crystal, system, method, "nearest-neighbour Li–Mg distance, charge state +1 [Å]"
magnesium aluminate spinel, lithium interstitial (Li_i), hybrid DFT (HSE06), 2.04